DFT results

compound & case & theory & remark & O 1s BE (vs. E$_{vac}$ of the adsorbate-free surface, one-point calibration to experiment) [eV] & O 1s binding energy shift relative to the substrate peak [eV] \\
\hline
amorphous HfO$_2$ bearing 6.7 OH groups per square nanometer & surface O atom (bonded to 2 H and Hf; donating an H bond to Cl, donating an H bond to O; 1.2 Å below the adsorbate-free surface's top heavy atom) beside reacted SiMe2Cl2 (split into C2H6ClSi (on O) and Cl (on Hf)), surface concentration Γ = 0.84 nm⁻² & PBEsol ΔSCF on r2SCAN+rVV10 geometries & its lab check passed, but had no case like this; one small patch, and a learned potential made the glass; other products may be lower & 537.79 & 3.28 \\